Simulation summary

PBEsol gives Cd₃Se₃TeZn (space group Cm) (uniaxial strain ∥ [100]: +1.5%) a calculated band gap E_g of 0.35 eV.

PBEsol predicts that D022 MoNi₃ (space group I4/mmm) has a near-Fermi-level density of states (DOS, window half-width ≈ 0.2 eV) of 0.750 states/eV per atom, a Fermi-surface average of v_F of 3.083 10⁵ m/s, a Hill shear modulus of 107.5 GPa, an aggregate Young's modulus Y (VRH) of 283.4 GPa, a c11 of 350.4 GPa and a c12 of 229.2 GPa.

r2SCAN gives CsYSnCl6 (space group P312) (-0.75% biaxial strain in the (0001) plane) a mean electronic dielectric constant ε_∞ of 2.722, a long-wavelength refractive index n_∞ averaged over polarisation directions of 1.650 and a birefringence Δn (n_e − n_o) of -0.149.

PET-MAD-S 1.6+D3(BJ) (machine-learned potential) gives I₄K₂Se (space group I4/mmm) (+1.12% [001]/[110] shear strain) an E(ε) − E(0) of 0.064 meV atom⁻¹ and a shearing stress of 0.052 GPa.

r2SCAN predicts that AlCdSbSe (space group R3m) has a crystallographic density D_x of 4.868 g/cm^3, an avg. NN distance r_NN of 2.556 Å, an a-axis lattice constant of 4.350 Å, a c-axis length of 21.24 Å and an average distance from the Se site to the atoms in its nearest-neighbour shell of 2.430 Å.

PBEsol predicts that C₄Si₂TaTi₅ (space group P3m1) has a c33 of 379.8 GPa, a c44 of 171.1 GPa, a Poisson's ratio (Hill) of 0.215, a speed of sound (longitudinal, polycrystalline) of 8.114 km s⁻¹, a polycrystalline transverse sound velocity of 4.889 km s⁻¹ and a Θ_D (elastic) of 705.7 K.

PET-OMat-S (machine-learned potential) predicts that CIrMgNi₂ (space group P4/mmm) has a Hill shear modulus of 75.52 GPa, an aggregate Young's modulus Y (VRH) of 199.8 GPa, a c11 of 286.4 GPa, a c12 of 115.4 GPa, a c13 of 112.6 GPa and a c33 of 477.8 GPa.

PET-MAD-S 1.6 (machine-learned potential) predicts that Rb2Mg3GeP4 (space group C222) has a bulk modulus K of 29 GPa.

r2SCAN predicts that As₂Ba₃Sb (space group P6̄2m) has an E_f of -1.26 eV per atom.

PET-OMat-S (machine-learned potential) predicts that Ge₂MgPtY (space group I4̄m2) has a lowest zone-centre optic mode frequency (negative when imaginary) of 71.98 cm^-1.

r2SCAN gives CoGe₃La (space group I4mm) a lowest zone-centre optic mode frequency (negative when imaginary) of 106.8 cm^-1.

PET-MAD-S 1.6 (machine-learned potential) gives AlGaNP (space group Pmc2₁) a volume per atom of 15.1 Å³ per atom.

rVV10 gives Br₄F₄Pb₃Sn (space group Cm) a Hill shear modulus of 8.92 GPa, an aggregate Young's modulus Y (VRH) of 23.77 GPa, a frequency of the highest optical mode at Γ in the computed cell of 330.1 cm^-1, a mixing energy relative to SnFBr and PbFBr in the P21/m structure of -2.890 meV atom⁻¹ and a Poisson's ratio (Hill) of 0.332.

In the lab, unstrained Nb3Sn (A15, Pm-3n) shows a band gap of 0 eV (a metal, no gap). HSE06 predicts that cubic niobium stannide (uniaxial strain ∥ [111]: -1%) has a calculated band gap E_g of 0.00 eV.

HSE06 predicts that CdCs₂GeS₄ (space group I4̄) has an E_f of -0.95 eV per atom.

PET-OMat-S (machine-learned potential) gives Al4N3P (space group P3m1) a volume per atom of 12.6 Å³ per atom.